DFT results

When monoclinic Ca3Sn2PbTe6 (space group C2/m, No. 12) is calculated with r2SCANh+SOC, the energy relative to the composition-weighted average of CaSnTe2 and CaPbTe2 in their P4/mmm forms is -0.253 meV atom⁻¹.